Calculated properties

## amorphous In-Zn oxide (In:Zn = 5:1), In atom (bonded to 6 O; 3.39 Å from the defect) at interstitial H (charge -1; as H on metal; nearest metals Zn at 1.7 Å, In at 1.9 Å, In at 2.3 Å, In at 3.1 Å and In at 3.4 Å)
HSE06 on r2SCAN geometries results
remark: such values missed their lab check, which had only other elements; a learned potential made the glass; usually not the lowest form at this charge
nuclear quadrupole interaction constant C_Q(¹¹⁵In): -281 MHz

## amorphous phase of In-Ga-Zn-O with 2:3:1 cation stoichiometry, In atom (bonded to 6 O; to 5 O without the defect; 3.71 Å from the defect) at interstitial H (charge -1; as a hydroxyl; nearest metals Ga at 2.1 Å, Ga at 2.3 Å, In at 2.4 Å, Zn at 2.7 Å and Zn at 3.2 Å)
LAK on r2SCAN geometries results
remark: such values missed their lab check, which had only other elements; a learned potential made the glass; the structure isn't a minimum in HSE06; metals trap two of the electrons, and in HSE06 such forms are almost never as stable as charge +1; the sign means little, as η is near 1
nuclear quadrupole interaction constant C_Q(¹¹⁵In): -232 MHz

## amorphous phase of In-Ga-Zn-O with 3:1:1 cation stoichiometry, In atom (bonded to 6 O; to 5 O without the defect; 2.68 Å from the defect) at interstitial H (charge -1; as a hydroxyl; nearest metals Zn at 2.4 Å, In at 2.6 Å, Ga at 2.6 Å, In at 2.7 Å and In at 2.9 Å)
r2SCAN results
remark: such values missed their lab check, which had only other elements; a learned potential made the glass; metals trap two of the electrons, and in HSE06 such forms are almost never as stable as charge +1; includes a lasting rearrangement of the glass; the sign means little, as η is near 1
nuclear quadrupole interaction constant C_Q(¹¹⁵In): -132 MHz
electric-field-gradient (EFG) asymmetry η: 0.91

## amorphous In2O3 (a-In2O3), In atom (bonded to 6 O at 2.10 to 2.35 Å), defect-free, quenched sample 7
r2SCAN results
remark: such values missed their lab check, which had only other elements; a learned potential made the glass
nuclear quadrupole interaction constant C_Q(¹¹⁵In): -233 MHz
electric-field-gradient (EFG) asymmetry η: 0.50

## amorphous ternary oxide containing indium and zinc in a mole ratio of 2 to 1, In atom (with a share of the trapped electrons; neighbours O at 2.08, 2.18, 2.24 and 2.50 Å; nearest metal In at 2.88 Å; 1.33 Å from the defect) at an O vacancy (charge 0; the missing O was bonded to 3 In; nearest metals In at 1.3 Å, In at 1.7 Å, In at 3.4 Å, Zn at 3.5 Å and In at 3.5 Å)
r2SCAN results
remark: such values missed their lab check, which had only other elements; a learned potential made the glass; the structure isn't a minimum in HSE06; it may ionize in a larger cell; includes a lasting rearrangement of the glass
nuclear quadrupole interaction constant C_Q(¹¹⁵In): -251 MHz
electric-field-gradient (EFG) asymmetry η: 0.34

## amorphous phase of In-Ga-Zn-O with 5:1:6 cation stoichiometry, In atom (bonded to 6 O at 2.13 to 2.36 Å), defect-free, quenched sample 7
HSE06 on r2SCAN geometries results
remark: such values missed their lab check, which had only other elements; a learned potential made the glass
nuclear quadrupole interaction constant C_Q(¹¹⁵In): 232 MHz

## amorphous In-Ga-Zn oxide (In:Ga:Zn = 3:2:1), In atom (bonded to 5 O; 2.49 Å from the defect) at interstitial H (charge -1; as a hydroxyl; nearest metals Ga at 2.3 Å, In at 2.5 Å, Ga at 2.5 Å, In at 2.6 Å and In at 2.9 Å)
LAK on r2SCAN geometries results
remark: such values missed their lab check, which had only other elements; a learned potential made the glass; metals trap two of the electrons, and in HSE06 such forms are almost never as stable as charge +1; includes a lasting rearrangement of the glass
nuclear quadrupole interaction constant C_Q(¹¹⁵In): 195 MHz

## amorphous ternary oxide containing indium and zinc in a mole ratio of 1 to 2, In atom (bonded to 5 O; to 6 O without the defect; 2.49 Å from the defect) at an O vacancy (charge +2; the missing O was bonded to 2 In and 2 Zn; nearest metals Zn at 2.2 Å, In at 2.5 Å, Zn at 2.6 Å, In at 2.6 Å and Zn at 3.3 Å)
LAK on r2SCAN geometries results
remark: such values missed their lab check, which had only other elements; a learned potential made the glass
nuclear quadrupole interaction constant C_Q(¹¹⁵In): 246 MHz

## amorphous phase of In-Ga-Zn-O with 1:1:4 cation stoichiometry, In atom (bonded to 5 O; to 4 O without the defect; 3.39 Å from the defect) at an O vacancy (charge +2; the missing O was bonded to 1 In and 2 Zn; nearest metals Zn at 1.9 Å, Zn at 2.2 Å, Zn at 2.6 Å, In at 3.0 Å and In at 3.4 Å)
LAK on r2SCAN geometries results
remark: such values missed their lab check, which had only other elements; a learned potential made the glass
nuclear quadrupole interaction constant C_Q(¹¹⁵In): 263 MHz

## amorphous In-Ga-Zn oxide (In:Ga:Zn = 4:1:1), In atom (bonded to 5 O; 2.79 Å from the defect) at an O vacancy holding two H (charge +2; as one H on metal and a hydroxyl; the missing O was bonded to 3 In; nearest metals In at 2.1 Å, In at 2.1 Å, In at 2.2 Å, In at 3.0 Å and In at 3.5 Å)
r2SCAN results
remark: such values missed their lab check, which had only other elements; a learned potential made the glass; the structure isn't a minimum in HSE06
nuclear quadrupole interaction constant C_Q(¹¹⁵In): 115 MHz
electric-field-gradient (EFG) asymmetry η: 0.84

## amorphous ternary oxide containing indium and zinc in a mole ratio of 1 to 5, In atom (with a share of the trapped electrons; neighbours O at 2.13, 2.14 and 2.15 Å; nearest metal Zn at 2.50 Å; 3.14 Å from the defect) at interstitial H (charge -1; as a hydroxyl; nearest metals Zn at 2.5 Å, Zn at 2.6 Å, Zn at 2.6 Å, Zn at 2.7 Å and In at 2.7 Å)
HSE06 on r2SCAN geometries results
remark: such values missed their lab check, which had only other elements; a learned potential made the glass; it may ionize in a larger cell; metals trap two of the electrons, and in HSE06 such forms are almost never as stable as charge +1; includes a lasting rearrangement of the glass
nuclear quadrupole interaction constant C_Q(¹¹⁵In): 358 MHz
electric-field-gradient (EFG) asymmetry η: 0.59

## amorphous phase of In-Ga-Zn-O with 10:1:1 cation stoichiometry, In atom (bonded to 5 O at 2.02 to 2.18 Å), defect-free, quenched sample 5
r2SCAN results
remark: such values missed their lab check, which had only other elements; a learned potential made the glass
nuclear quadrupole interaction constant C_Q(¹¹⁵In): -157 MHz
electric-field-gradient (EFG) asymmetry η: 0.81

## amorphous phase of In-Ga-Zn-O with 2:1:2 cation stoichiometry, In atom (bonded to 4 O; 3.35 Å from the defect) at interstitial H (charge -1; as a hydroxyl; nearest metals Zn at 2.5 Å, In at 2.7 Å, In at 2.8 Å, In at 3.0 Å and Zn at 3.1 Å)
LAK on r2SCAN geometries results
remark: such values missed their lab check, which had only other elements; a learned potential made the glass; metals trap two of the electrons, and in HSE06 such forms are almost never as stable as charge +1; includes a lasting rearrangement of the glass
nuclear quadrupole interaction constant C_Q(¹¹⁵In): 194 MHz

## amorphous ternary oxide containing indium and zinc in a mole ratio of 1 to 3, In atom (bonded to 5 O; to 6 O without the defect; 2.34 Å from the defect) at an O vacancy holding one H (charge -1; as H on metal; the missing O was bonded to 2 In and 2 Zn; nearest metals Zn at 2.1 Å, In at 2.2 Å, In at 2.3 Å, Zn at 2.8 Å and Zn at 3.0 Å)
LAK on r2SCAN geometries results
remark: such values missed their lab check, which had only other elements; a learned potential made the glass; it may ionize in a larger cell; metals trap two of the electrons, and in HSE06 such forms are almost never as stable as charge +1
nuclear quadrupole interaction constant C_Q(¹¹⁵In): 255 MHz

## amorphous phase of In-Ga-Zn-O with 2:1:3 cation stoichiometry, In atom (bonded to 5 O at 2.09 to 2.32 Å), defect-free, quenched sample 3
HSE06 on r2SCAN geometries results
remark: such values missed their lab check, which had only other elements; a learned potential made the glass
nuclear quadrupole interaction constant C_Q(¹¹⁵In): -179 MHz

## amorphous InGaZnO4, In atom (bonded to 5 O; 2.20 Å from the defect) at an O vacancy (charge +2; the missing O was bonded to 1 In and 2 Zn; nearest metals Zn at 2.0 Å, In at 2.2 Å, Zn at 2.4 Å, Ga at 2.7 Å and Ga at 2.7 Å)
HSE06 on r2SCAN geometries results
remark: such values missed their lab check, which had only other elements; a learned potential made the glass; the sign means little, as η is near 1
nuclear quadrupole interaction constant C_Q(¹¹⁵In): 275 MHz